DFT results

According to PBEsol+DMFT, Na4Zn2FeCuF12 [Cm] has a largest lasting moment of a d shell in the paramagnet of 3.888 μB and a largest instantaneous moment of a d shell of 3.901 μB.
According to PBEsol, an orthorhombic Si3C2Ge(100) slab [No. 31] (thickness t = 9.3 Å) has a surface energy of 1.75 J/m².
According to r2SCAN, a neutral vacant Mn site in monoclinic MnGeCl4 [No. 12] (supercell of 36 atoms) has a net spin moment of the cell of 23 μB and a largest spin moment on one atom of 4.525 μB.
According to r2SCAN, Na replacing Zr in tetragonal Pt2IrZr [No. 123] (sublattice concentration 1/8) has a substitution energy of 3.92 eV.
At the r2SCAN+SOC level, a hexagonal PdHfAs(10-10) slab [No. 189] (thickness t = 23.0 Å) shows a calculated band gap of 0.00 eV.
At the r2SCAN level, a neutral vacant Sn site in tetragonal Sn2CaSb [No. 123] (supercell of 32 atoms) shows a density of states within about 0.4 eV of the Fermi level of 0.469 states/eV per atom.
At the r2SCAN+rVV10 level, a hexagonal Ni2Y2Te(11-20) slab [No. 187] (thickness t = 4.0 Å) shows a density of states within about 0.2 eV of the Fermi level of 0.667 states/eV per atom.
At the PBEsol level, Zr2Ni4GaSb [P-3m1] shows a bulk modulus of 166 GPa.
At the PBEsol level, orthorhombic AuInAg6 [No. 25] shows a volume of 17.2 Å³ per atom.
At the DD-r2SCANH level, As replacing Sb (site 1 of 2) in monoclinic Sb2S3 (antimony sulfide) [No. 14] (sublattice concentration 1/16) shows a calculated widest gap near the Fermi level of 2.483 eV and a calculated gap between filled and empty levels of 2.483 eV. In the lab, undoped Sb2S3 (orthorhombic) shows a band gap of 1.7 eV (0 K, approximate).
At the rVV10 level, a sheet of monoclinic HfSe3 (hafnium triselenide) [No. 11] (3-layer-thick film) shows a cleavage energy of 0.41 J/m².
At the PET-OMat-S (machine-learned potential) level, TiTaMo2 [P4mm] shows a formation energy of -0.08 eV per atom.
According to r2SCAN+D3(BJ), a tetragonal AlZn3Ca(100) slab [No. 107] (thickness t = 4.2 Å) has a density of states within about 0.2 eV of the Fermi level of 0.551 states/eV per atom.
According to PBEsol, As replacing W in monoclinic BaWO4 (barium tungstate) [No. 15] (sublattice concentration 1/4) has a substitution energy of 5.67 eV.
At the r2SCAN level, rhombohedral InZnPS [No. 160] shows a lattice constant a of 4.032 Å and a lattice constant c of 19.54 Å.
According to rVV10, Sn replacing Ga (site 1 of 3) in rhombohedral Ga3InS4 [No. 160] (sublattice concentration 1/12) (remark: doubtful: the moment doesn't fit the electron count, so bands are partly filled on this k-mesh) has a calculated widest gap near the Fermi level of 0.247 eV and a calculated gap between filled and empty levels of 0.000 eV.